- Na2Li2TaNb3O12 (R3, No. 146): DFT-LDA (remark: doubtful: it includes the strain energy of another functional's geometry) formation enthalpy -2.97 eV per atom